Computed values

CoRhSb4 (space group Pc) | r2SCAN meta-GGA | density of electronic states g(E) within roughly 0.4 eV on either side of the Fermi level: 0.193 states/eV per atom | mixing energy relative to RhSb$_2$ and CoSb$_2$ in the P21/c structure: 10.96 meV per atom
La$_5$Ga$_2$Sn (space group I4/mcm), neutral H in an interstitial position (H$_\text{i}$), supercell of 32 atoms | DFT (PBEsol) | density of electronic states g(E) within roughly 0.4 eV on either side of the Fermi level: 1.121 states/eV per atom
TiNbW₂Al₁₂ (space group Pmmm), neutral tungsten-on-aluminum antisite (site 1 of 6), 32-site supercell | MS-B86bl | density of electronic states g(E) within roughly 0.4 eV on either side of the Fermi level: 0.349 states/eV per atom
CrCu$_3$Se$_4$ (space group P$\bar{4}$3m), Ga substituting for Cr (Ga$_\text{Cr}$), substituted fraction x = 1/4 | r2SCAN meta-GGA | density of electronic states g(E) within roughly 0.4 eV on either side of the Fermi level: 0.554 states/eV per atom | spin polarisation in the vicinity of the Fermi level: 22.30 % | total magnetic moment per cell: 2.331 Bohr magnetons | maximum atom-resolved spin moment: 1.788 Bohr magnetons
VPd$_6$Sb (space group P4/mmm) | HSE06 hybrid DFT | density of electronic states g(E) within roughly 0.4 eV on either side of the Fermi level: 0.341 states/eV per atom | spin polarisation in the vicinity of the Fermi level: 25.81 % | maximum atom-resolved spin moment: 1.969 Bohr magnetons
TiRh$_3$ (space group Pm$\bar{3}$m) | LDA (VWN) | density of electronic states g(E) within roughly 0.4 eV on either side of the Fermi level: 0.899 states/eV per atom
Mn$_4$Al$_3$Zn (space group Im$\bar{3}$m) | DFT (PBEsol) | density of electronic states g(E) within roughly 0.4 eV on either side of the Fermi level: 0.838 states/eV per atom | spin polarisation in the vicinity of the Fermi level: -63.77 % | Γ-point frequency of the computational cell's topmost phonon branch: 379.6 cm^-1 | maximum atom-resolved spin moment: 2.082 Bohr magnetons | magnetocrystalline anisotropy energy (positive for an easy axis): 0.000 meV per atom | volumetric magnetocrystalline anisotropy K$_{mc}$ (positive for easy axis, negative for easy plane): 0.000 MJ/m³
Sc$_7$As$_2$Te$_2$ (space group Imm2), neutral As-site vacancy (V$_\text{As}$), supercell of 33 atoms | HSE06 hybrid DFT (remark: doubtful: the average over energy may be far from the value at the Fermi level itself, and can even change the other way) | density of electronic states g(E) within roughly 0.4 eV on either side of the Fermi level: 0.621 states/eV per atom
BaPdGa (space group P63/mmc), neutral Ba vacancy, 24-atom cell | optB88-vdW | density of electronic states g(E) within roughly 0.4 eV on either side of the Fermi level: 0.750 states/eV per atom
rock-salt ScS, O substituting for S (O$_\text{S}$), substituted fraction x = 1/16 | DFT (PBEsol) | density of electronic states g(E) within roughly 0.4 eV on either side of the Fermi level: 0.529 states/eV per atom
BaMoO$_3$ (space group R$\bar{3}$m) | r²SCAN+SOC | density of electronic states g(E) within roughly 0.4 eV on either side of the Fermi level: 0.410 states/eV per atom
Nb$_2$WReSe$_8$ (space group Pmm2) | r²SCAN+rVV10 (remark: doubtful) | density of electronic states g(E) within roughly 0.4 eV on either side of the Fermi level: 0.373 states/eV per atom | spin polarisation in the vicinity of the Fermi level: -23.37 %
SrAuP (space group P$\bar{6}$m2), Ag substituting for Sr (Ag$_\text{Sr}$) (site 1 of 2), substituted fraction x = 1/12 | DFT (PBEsol) | density of electronic states g(E) within roughly 0.4 eV on either side of the Fermi level: 0.178 states/eV per atom
PuO2 (space group Fm-3m), P substituting for O, 3.12% P | DFT (PBEsol) (remark: doubtful) | density of electronic states g(E) within roughly 0.4 eV on either side of the Fermi level: 1.183 states/eV per atom | spin polarisation in the vicinity of the Fermi level: 99.95 %
Hf$_2$TiInC (space group P2/m), Na substituting for Hf (Na$_\text{Hf}$), substituted fraction x = 1/12 | r2SCAN meta-GGA | density of electronic states g(E) within roughly 0.4 eV on either side of the Fermi level: 0.578 states/eV per atom
UTcC2 (space group Pnma), N substituting for C (next to 2 Tc and 4 U), 6.25% N | HSE06 hybrid DFT | density of electronic states g(E) within roughly 0.4 eV on either side of the Fermi level: 0.662 states/eV per atom
Sr$_3$Pt$_7$Au$_2$ (space group C2/m), neutral Pt-site vacancy (V$_\text{Pt}$) (6-fold site), supercell of 36 atoms | HSE06 hybrid DFT | density of electronic states g(E) within roughly 0.4 eV on either side of the Fermi level: 0.346 states/eV per atom
Ba$_2$Ti$_5$O$_9$ (space group P4/mmm), neutral H in an interstitial position (H$_\text{i}$), supercell of 32 atoms | r²SCAN+D3(BJ)-ATM | density of electronic states g(E) within roughly 0.4 eV on either side of the Fermi level: 0.309 states/eV per atom
LaRuCoB$_2$ (space group I$\bar{4}$m2), neutral antisite B on the Ru sublattice (B$_\text{Ru}$), supercell of 25 atoms | DFT (PBEsol) | density of electronic states g(E) within roughly 0.4 eV on either side of the Fermi level: 0.523 states/eV per atom
Ca$_3$Ag$_2$Zn (space group Cmmm) | HSE06 hybrid DFT | density of electronic states g(E) within roughly 0.4 eV on either side of the Fermi level: 0.621 states/eV per atom
Pt$_3$NiCu$_4$ (space group Amm2), neutral antisite Pt on the Cu sublattice (Pt$_\text{Cu}$) (next to 7 Cu and 5 Pt), supercell of 32 atoms | r2SCAN meta-GGA | density of electronic states g(E) within roughly 0.4 eV on either side of the Fermi level: 0.765 states/eV per atom | spin polarisation in the vicinity of the Fermi level: -29.15 % | total magnetic moment per cell: 3.799 Bohr magnetons | maximum atom-resolved spin moment: 0.755 Bohr magnetons
WMo$_3$C$_2$ (space group P2), neutral Mo self-interstitial (Mo$_\text{i}$), supercell of 24 atoms | HSEsol | density of electronic states g(E) within roughly 0.4 eV on either side of the Fermi level: 0.407 states/eV per atom
Ti$_3$CrN$_4$ (space group Pmmm), W substituting for Ti (W$_\text{Ti}$) (site 2 of 2), substituted fraction x = 1/12 | r²SCAN+rVV10 | density of electronic states g(E) within roughly 0.4 eV on either side of the Fermi level: 0.399 states/eV per atom | spin polarisation in the vicinity of the Fermi level: 8.25 % | maximum atom-resolved spin moment: 2.397 Bohr magnetons
Sr$_8$AsP$_5$ (space group I$\bar{4}$), neutral H in an interstitial position (H$_\text{i}$), supercell of 28 atoms | r2SCAN meta-GGA | density of electronic states g(E) within roughly 0.4 eV on either side of the Fermi level: 0.737 states/eV per atom